Simulation summary

NiAuCo2In2 intermetallic (P3m1, No. 156) by SevenNet-0 (machine-learned potential) → formation energy per atom 0.09 eV/atom
copper chromium fluoride (Cu4CrF7) (R3m, No. 160) by DFT-r2SCAN → magnetic moment per atom 0.00 μ_B/atom
FePtPd intermetallic (P3m1, No. 156), on the lattice of FePtNi by DFT-PBE → intraband plasma energy for polarisation parallel to the c axis 5.433 eV, mean ρ0 × λ over crystal directions 7.029 10⁻¹⁶ Ω m², in-plane ρλ product 5.868 10⁻¹⁶ Ω m², c-axis resistivity–mean free path product 11.63 10⁻¹⁶ Ω m²
HfZr3C3N (R3m, No. 160), -0.8% biaxial strain in the (11-20) plane by DFT-PBEsol → theoretical band-gap energy 0.00 eV